Hf2ZnSb3 (P-4m2), (001) surface by r²SCAN => work function 4.61 eV
scandium hafnium nitride Sc4HfN5 (#71), (105) surface plane by r²SCAN => work function 2.32 eV
intermetallic LaPdCd2(131) surface (#63) by r2SCAN+rVV10 => work function 3.45 eV
titanium tantalum carbide Ti2TaC (#12), (101) surface plane by r²SCAN => work function 3.52 eV
Ta4SiB(112) surface (#124) by r²SCAN => work function 3.77 eV
intermetallic YPtGa5(112) surface (#123) by r²SCAN => work function 4.32 eV
gold antimonide AuSb (#194), (10-10) surface plane by r²SCAN => work function 4.44 eV
intermetallic MgAg3Sn(001) surface (#11) by r²SCAN => work function 4.15 eV